r2SCAN+rVV10 run on NaBaP (space group P6̄2m) finished: magnetic moment per atom = 0.00 Bohr magnetons per atom
r2SCAN run on Mo₄Al₃Ge₅ (space group Pm) (remark: the magnetic order is undecided) finished: magnetic moment per atom = 0.00 Bohr magnetons per atom
r2SCAN run on Ti4NbC3N2 (space group R3m) finished: magnetic moment per atom = 0.00 Bohr magnetons per atom
r2SCAN+rVV10 run on BiGeTe₂ (space group R3̄m) finished: magnetic moment per atom = 0.00 Bohr magnetons per atom
HSE06 run on AgPa3N4S2 (space group R3m) finished: magnetic moment per atom = 0.00 Bohr magnetons per atom
r2SCAN+rVV10 run on AgNbN₂ (space group R3̄m) finished: magnetic moment per atom = 0.00 Bohr magnetons per atom
r2SCAN+rVV10 run on InSbS₄ (space group I4̄) finished: magnetic moment per atom = 0.00 Bohr magnetons per atom
r2SCAN run on Bi₂PtAuO₇ (space group Imma) (remark: the magnetic order is undecided) finished: magnetic moment per atom = 0.09 Bohr magnetons per atom
r2SCAN run on Mg5Ga6O14 (space group C2/m) finished: magnetic moment per atom = 0.00 Bohr magnetons per atom
r2SCAN run on La₂BeO₄ (space group Pnma) finished: magnetic moment per atom = 0.00 Bohr magnetons per atom
r2SCAN+U run on TlPb₃Cu₂GaSiO₈ (space group P1̄) finished: magnetic moment per atom = 0.00 Bohr magnetons per atom
HSE06 run on chalcopyrite GaAlAs₂ finished: magnetic moment per atom = 0.00 Bohr magnetons per atom